Compound; Symmetry; Theory; Absorption of a small sphere in water (400 to 700 nm) [μm²/μm³]; Absorption of a small sphere in water (700 to 1350 nm) [μm²/μm³]
Mo4W4Nb3; C2/m; DFT (r2SCAN); 11; 3.8
Al2Zn9Y3; Immm; DFT (r2SCAN); 16; 4.9
Sn3S4; R-3m; r2SCAN+rVV10; 6.3; 14
Ga2Ni4YLa2; C2/m; DFT (r2SCAN); 17; 5.6
Zn4Cu3Pt2; C2/m; DFT (r2SCAN); 26; 2.6
Pt3La3Si7; Amm2; DFT (r2SCAN); 15; 5.5
Al6GaAg3; P-3m1; DFT (r2SCAN); 5.3; 1.3
Ag3SeS; C2/m; DFT (r2SCAN); 10; 8.9
LaIrAl4; Pmma; DFT (r2SCAN); 12; 2.8
Sc4ZrIn3; I4/mmm; DFT (r2SCAN); 18; 5.9
SnAl3Pt4Ca2; P-4m2; DFT (r2SCAN); 26; 4.5
AlVTi; P6_3/mmc; DFT (r2SCAN); 12; 3.0
RhTaTi3; C2/m; DFT (r2SCAN); 13; 3.8
AlCu2Hf2; P4/mbm; DFT (r2SCAN); 16; 4.4
Rh3NbMg2; P4/mmm; DFT (r2SCAN); 14; 4.6
Pt2BaGe2; C2/c; DFT (r2SCAN); 20; 6.4